crystal & symmetry & system & functional & remark & result \\
\hline
monoclinic HfO$_2$ & P2$_1$/c & H–Sn complex (H$_{\mathrm{i}}$–Sn$_{\mathrm{Hf}}$), μ$_{tot}$(q = -2) = 1 μB, μ$_{tot}$(q = -3) = 0 μB & DFT-r2SCAN & one charge is never the lowest (negative U); the pair isn't bound at some charges; the host also self-traps holes; such barriers missed their lab check, and real ones can be far lower & classical h⁺ capture barrier (CCD curve crossing, q$_{initial}$ = -3) 2.40 eV; nonradiative hole capture barrier in the Marcus approximation, charge state -3 before capture 1.46 eV \\
amorphous Ga-Zn mixed oxide with a molar Ga-to-Zn ratio of 2:1 & - & Ga atom (bonded to 4 O at 1.79 to 1.88 Å) (the lower in coupling of 2 such), melt-quench model no. 4, without defects & HSE06 on r²SCAN geometries & such values missed their lab check; a learned potential made the glass & C_Q(⁷¹Ga) -20.9 MHz \\
aqueous Ge-O scission with HF as the etching species (Ge(OH)$_3$-OSiH$_3$ cluster for SiGe oxide) & - & with 6 extra explicit water molecules and 1 M etchant, via an associative route & PBE0-D3(BJ)/SMD//B3LYP-D4 & this method missed its lab check; the change with temperature is unreliable & base-10 logarithm of the per-bond Eyring rate in s⁻¹ at 80 °C and an etchant concentration of 1 mol L⁻¹ 5.3 \\
WF$_6$ adsorption complex on hydroxylated α-Al$_2$O$_3$(0001) (5.1 terminal OH/nm², 5.1 bridging OH/nm²) & - & not dissociated, surface concentration 0.73E14 cm-2 & HSE06-D3//r²SCAN+rVV10 & not checked against measurements; at best metastable, as a reacted form is lower in r2SCAN+rVV10 & ΔE$_{ads}$ (negative means binding) -1.04 eV \\
amorphous In-Zn mixed oxide with a molar In-to-Zn ratio of 5:1 & - & In atom (bonded to 6 O at 2.09 to 2.35 Å), melt-quench model no. 3, without defects & DFT-r2SCAN & such values missed their lab check, which had only other elements; a learned potential made the glass & ¹¹⁵In C_Q 195 MHz; EFG asymmetry parameter η 0.74 \\
amorphous Ga-Zn mixed oxide with a molar Ga-to-Zn ratio of 1:1 & - & O atom (bonded to 3 Ga; to 2 Ga without the defect; 2.61 Å from the defect) at interstitial H (charge -1; as H on metal; nearest metals Ga at 1.5 Å, Zn at 2.1 Å, Ga at 2.7 Å, Zn at 2.9 Å and Ga at 3.1 Å) & LAK on r²SCAN geometries & such values missed their lab check; a learned potential made the glass; usually not the lowest form at this charge; the sign means little, as η is near 1 & ¹⁷O NMR quadrupolar coupling parameter C_Q -2.94 MHz \\
single Ga atom on free-standing graphene with a six-atom vacancy (one ring removed) whose 6 edge atoms are each terminated by one F & - & - & HSE06+rVV10 on r²SCAN+rVV10 geometries & not checked against measurements; a trap on the path costs more to leave & out-of-plane migration barrier through the layer from the landing site 0.56 eV \\
greenockite (CdS) & - & Au incorporated on the Cd sublattice & DFT-HSE06 & a charge may not be stable; a lower state may be missing; a further charge may be stable & highest stable defect charge state 2 e \\
the reaction Ru(cymene)(tmm)* → Ru(cyclo[C(CH(CH3)2)CHCHC(CH2)CHCH])(tmm)* + H* on Ru(0001) precovered with 1.9 tmm per nm² & - & 1.59 nm² cell, cymene: p-cymene, tmm: trimethylenemethane & rev-vdW-DF2 & the barrier may be too high, as the path starts above the reactants' lowest state & breaking C-H bond distance at the TS 1.44 Å; imaginary frequency of the transition state (magnitude, rigid slab) 868 1/cm; Bader charge on the adsorbate in the transition state (net) -0.26 e; zero-point energy correction to the forward activation energy -0.22 eV \\
MoP & P-6m2 & interstitial O atom, energetically preferred site, O with 3 Mo and 6 P neighbors & DFT-r2SCAN & - & O vibrational energy ħω (lowest of three modes, frozen host lattice) 37 meV; O vibrational energy ħω (middle of three modes, frozen host lattice) 76 meV; highest O vibrational frequency ħω in the rigid-lattice approximation 76 meV \\
beta-Ga2O3 & C2/m & Sb on Ga's site, on the Ga site with 6 O neighbours at a mean 2.00 Å, net spin 0 μB at charge +2 and 1 μB at charge +1 & HSE06 + one-dimensional multiphonon theory & one charge is never the lowest (negative U); from an extrapolated curve; near or past the s-wave limit, so it only shows fast capture; such values missed their lab check badly, and real capture can be far faster & direct multiphonon electron capture cross-section at 300 K, charge state +2 1.1e-12 cm²; direct multiphonon electron capture cross-section at 150 K, charge state +2 1.4e-12 cm²; direct multiphonon electron capture cross-section at 450 K, charge state +2 1e-12 cm²; C$_n$ (300 K, direct multiphonon capture, defect charge q = +2 before capture) 2.4e-05 cm³/s; activation energy of the electron capture cross-section near 300 K, charge state +2 0.00 eV \\
ZrO$_2$(-111) (monoclinic, hydroxylated, bridging OH at 4.5 nm⁻²) & - & C atom (bonded to H, 2 C and Hf; C-C 1.46 Å, C-Hf 2.42 Å) of intact adsorbed HfCp2Cl2, at a coverage of 0.75/nm² & HSE06 ΔSCF on r²SCAN+rVV10 geometries & not checked against measurements; partly dissociated, with a bond stretched by over 18%; at best metastable, as a reacted form is lower; a bond of the surface opens & core-level C 1s binding-energy shift (relative to C bonded to H, 2 C and Hf in gaseous HfCp2Cl2) -2.45 eV \\
wurtzite GaN & P63mc & Ru on Ga's site, charge -1, spin 2, about Cs symmetry, nucleus: Ga with 4 N at 1.90 to 1.97 Å, 3.16 Å from the atom with the most spin, mean of 2 alike & DFT-HSE06 & the ground state is unsure; the isotropic part lacks core polarization & ⁶⁹Ga isotropic hyperfine coupling 7.97 MHz; Ga-69 dipolar hyperfine constant A$_{dip}$ (A∥ = A$_{iso}$ + 2A_dip) 0.68 MHz \\
t-phase ZrO$_2$ (P42/nmc) with 12.5% Gd (cation-site basis) and 3.12% compensating O vacancies (O-site basis) & - & epitaxially strained to the (001) plane of the polar phase at +2% biaxial strain, in its own lowest-energy orientation, single Zr$_{28}$Gd$_4$O$_{62}$ SQS & DFT (LDA) & not checked against measurements; the tetragonal cell is distorted, and is tetragonal only on average & smallest pseudocubic lattice constant 5.055 Å; intermediate edge length of the pseudocubic cell 5.166 Å; maximum pseudocubic lattice parameter 5.333 Å \\
F-doped coincidence interface between Ru(0001) and Ti(0001) & - & Γ = 1/1.01 atoms/nm², 16:13 interface supercell, twisted by 13.9°, Ti lattice strained 2.2% and 2.2% & RPBE & the same calculation in r2SCAN missed its lab check; an idealized interface, with no sites tried inside the Ti; a lower structure may exist; a lower, rearranged form isn't counted; the conductor would break within itself first & ΔW$_{sep}$ per solute atom (Rice-Wang), solute on the Ru fracture surface, negative for embrittlement 0.11 eV \\
MeOH adsorbed on AlN(10-10), with one NH2 on each top Al and one H on each top N & - & coverage 1.08 per nm², intact & rev-vdW-DF2//r²SCAN+rVV10 & not checked against measurements & ΔE$_{ads}$ (negative means binding) -0.54 eV \\